Calculated properties

Q: What does ωB97X-D3(BJ) give for the gas-phase oxidative-addition pathway from Mo(CO)5 + SiH2Cl2 to Mo(SiH2Cl)Cl(CO)5?
A: The Hirshfeld charge of Mo in the first reactant is 0.27 e, the R_Si–Cl (reacting bond in reactant 2) is 2.04 Å, the Mayer bond order (MBO) of the reactive Si–Cl bond in the second reactant is 1.18 and the Si Hirshfeld charge (reactant 2) is 0.35 e.

Task: estimate the ωB97X-D3(BJ) result for the gas-phase reaction Mo(CO)5 + SiH3OH → MoH(OSiH3)(CO)5 (second reactant: a molecular model of a lone silanol, in its smallest model; surface modeled: silica).
Answer: Hirshfeld charge of Mo in the first reactant 0.27 e, R_H–O (reacting bond in reactant 2) 0.96 Å and Mayer bond order (MBO) of the reactive H–O bond in the second reactant 0.94

Task: estimate the ωB97X-D3(BJ) result for the gas-phase reaction MoOCl4 + SiF(OSiH3)3 → Mo(OSi(OSiH3)3)Cl4F (second reactant: a molecular model of a fluoride; surface modeled: silica).
Answer: Hirshfeld charge of Mo in the first reactant 0.82 e, R_Si–F (reacting bond in reactant 2) 1.58 Å, Mayer bond order (MBO) of the reactive Si–F bond in the second reactant 1.22 and Hirshfeld charge of the reacting Si atom in the second reactant 0.63 e

Q: What does ωB97X-V give for the gas-phase oxidative addition MoCp(CO)(NO) + HCl → MoHCpCl(CO)(NO)?
A: The Hirshfeld charge of Mo in the first reactant is 0.43 e.

Task: estimate the ωB97X-D3(BJ) result for the gas-phase oxidative addition MoHCp(CO)2 + SiH4 → MoH2(SiH3)Cp(CO)2.
Answer: Hirshfeld charge of Mo in the first reactant 0.36 e, R_Si–H (reacting bond in reactant 2) 1.48 Å, Mayer bond order (MBO) of the reactive Si–H bond in the second reactant 0.96 and Si Hirshfeld charge (reactant 2) 0.29 e

Task: estimate the ωB97X-D3(BJ) result for the gas-phase addition MoO2F2 + HCl → MoO(OH)ClF2.
Answer: Hirshfeld charge of Mo in the first reactant 1.10 e, R_H–Cl (reacting bond in reactant 2) 1.28 Å and Mayer bond order (MBO) of the reactive H–Cl bond in the second reactant 0.99

Task: estimate the ωB97X-D3(BJ) result for the gas-phase addition of N2H4 to MoOCl4 to form Mo(NH2NH)(OH)Cl4.
Answer: Hirshfeld charge of Mo in the first reactant 0.82 e, R_H–N (reacting bond in reactant 2) 1.02 Å and Mayer bond order (MBO) of the reactive H–N bond in the second reactant 0.99

Q: What does ωB97X-D3(BJ) give for the gas-phase reaction MoO2Br2 + Si(NH2)4 → MoO(NHSi(NH2)3)(OH)Br2 (second reactant: a molecular model of an amino group; surface modeled: silicon nitride)?
A: The Hirshfeld charge of Mo in the first reactant is 0.83 e, the R_H–N (reacting bond in reactant 2) is 1.01 Å and the Mayer bond order (MBO) of the reactive H–N bond in the second reactant is 0.95.

Task: estimate the ωB97X-D3(BJ) result for the gas-phase reaction MoOF4 + Si(OH)2(OSiH3)2 → Mo(OSi(OH)(OSiH3)2)(OH)F4 (second reactant: a molecular model of a geminal silanol; surface modeled: silica).
Answer: Hirshfeld charge of Mo in the first reactant 1.13 e, R_H–O (reacting bond in reactant 2) 0.96 Å and Mayer bond order (MBO) of the reactive H–O bond in the second reactant 0.93

Task: estimate the ωB97X-D3(BJ) result for the gas-phase reaction Mo(MeCp)(CO)(NO) + SiH3OH → MoH(OSiH3)(MeCp)(CO)(NO) (second reactant: a molecular model of a lone silanol, in its smallest model; surface modeled: silica).
Answer: Hirshfeld charge of Mo in the first reactant 0.43 e, R_H–O (reacting bond in reactant 2) 0.96 Å and Mayer bond order (MBO) of the reactive H–O bond in the second reactant 0.94

Task: estimate the ωB97X-D3(BJ) result for the gas-phase reaction MoO2Br2 + Si(OCH3)(OSiH3)3 → MoO(OSi(OSiH3)3)(CH3O)Br2 (second reactant: a molecular model of a methoxy group; surface modeled: silica).
Answer: Hirshfeld charge of Mo in the first reactant 0.83 e, R_Si–O (reacting bond in reactant 2) 1.62 Å, Mayer bond order (MBO) of the reactive Si–O bond in the second reactant 1.24 and Hirshfeld charge of the reacting Si atom in the second reactant 0.6 e

Q: What does ωB97X-D3(BJ) give for the gas-phase addition of NH3 to MoO2Cl2 to form Mo(NH2O)(OH)Cl2?
A: The Hirshfeld charge of Mo in the first reactant is 0.89 e, the R_H–N (reacting bond in reactant 2) is 1.01 Å and the Mayer bond order (MBO) of the reactive H–N bond in the second reactant is 1.00.